Calculated properties

HfSe2 on ZrSe2 (antiparallel heterobilayer, AbC AcB → AbC BaC sliding), site letters run upward, cations lowercase and anions uppercase, layers constrained to equal in-plane lattice constants
functional: LDA
remark: not checked against measurements; rough, as the gap is nearly or fully closed
change in the electrostatic potential discontinuity, top-side minus bottom-side vacuum: -233.2 mV
switchable 2D polarisation (half the magnitude of the change in vertical dipole per unit area): 1.032 pC/m
sliding barrier (out of AbC AcB stacking): 14.29 meV per unit cell
sliding barrier per area (out of AbC AcB stacking): 1.211 meV/Å²
sliding barrier (out of AbC BaC stacking): 10.15 meV per unit cell
peak interlayer shear stress (out of AbC AcB stacking): 274 MPa

2L MoSe2 (R-type, AbA BcB → AbA CaC sliding), vertical pressure Pz = 4 GPa, site labels in bottom-up order, uppercase anions
functional: HSE06-D3(BJ) on r2SCAN+rVV10 geometries
remark: not checked against measurements
change in the electrostatic potential discontinuity, top-side minus bottom-side vacuum: 188.2 mV
switchable 2D polarisation (half the magnitude of the change in vertical dipole per unit area): 0.833 pC/m

parallel SnSe2 (top)/GaSe (bottom) heterobilayer switched from AbbA BcA to AbbA CaB stacking by interlayer sliding, site letters run upward, cations lowercase and anions uppercase, layers constrained to equal in-plane lattice constants
functional: HSE06-D3(BJ) on r2SCAN+rVV10 geometries
remark: not checked against measurements
change in the electrostatic potential discontinuity, top-side minus bottom-side vacuum: 46.3 mV
switchable 2D polarisation (half the magnitude of the change in vertical dipole per unit area): 0.205 pC/m

bilayer of α-In2Se3-type In2S3 (fourfold side down) on α-In2Se3-type In2S3 (fourfold side up) sliding from AcBbA BcCaB to AcBbA CaAbC stacking, stacking notation starts at the bottom, capitals mark anions
functional: HSE06-D3(BJ) on r2SCAN+rVV10 geometries
remark: not checked against measurements; a layer's own planes slip at some shifts, so it may keep its form only by symmetry
change in the electrostatic potential discontinuity, top-side minus bottom-side vacuum: -44.6 mV
switchable 2D polarisation (half the magnitude of the change in vertical dipole per unit area): 0.198 pC/m

antiparallel bilayer HfSe2 sliding from AbC AcB to AbC BaC stacking, stacking notation starts at the bottom, capitals mark anions
functional: HSE06-D3(BJ) on r2SCAN+rVV10 geometries
remark: not checked against measurements
change in the electrostatic potential discontinuity, top-side minus bottom-side vacuum: -102.8 mV
switchable 2D polarisation (half the magnitude of the change in vertical dipole per unit area): 0.455 pC/m

bilayer of WSSe (Se-W-S from the bottom) on WSe2 sliding from AbA BcB to AbA CaC stacking, site letters run upward, cations lowercase and anions uppercase, layers constrained to equal in-plane lattice constants
functional: HSE06-D3(BJ) on r2SCAN+rVV10 geometries
remark: not checked against measurements
change in the electrostatic potential discontinuity, top-side minus bottom-side vacuum: 76.7 mV
switchable 2D polarisation (half the magnitude of the change in vertical dipole per unit area): 0.340 pC/m

an antiparallel bilayer of HfS2 sliding from AbC AcB to AbC BaC stacking, under a vertical pressure of 2 GPa, sites lettered from the bottom, anions in capitals
functional: HSE06-D3(BJ) on r2SCAN+rVV10 geometries
remark: not checked against measurements
change in the electrostatic potential discontinuity, top-side minus bottom-side vacuum: -51.4 mV
switchable 2D polarisation (half the magnitude of the change in vertical dipole per unit area): 0.227 pC/m

2L WS2 (R-type, AbA BcB → AbA CaC sliding), ε_biaxial = +4%, registry given bottom first, anions in caps
functional: HSE06-D3(BJ) on r2SCAN+rVV10 geometries
remark: not checked against measurements
change in the electrostatic potential discontinuity, top-side minus bottom-side vacuum: 117.9 mV
switchable 2D polarisation (half the magnitude of the change in vertical dipole per unit area): 0.522 pC/m

2L MoS2 (R-type, AbA BcB → AbA CaC sliding), ε_biaxial = +1%, registry given bottom first, anions in caps
functional: HSE06-D3(BJ) on r2SCAN+rVV10 geometries
remark: not checked against measurements
change in the electrostatic potential discontinuity, top-side minus bottom-side vacuum: 105.1 mV
switchable 2D polarisation (half the magnitude of the change in vertical dipole per unit area): 0.465 pC/m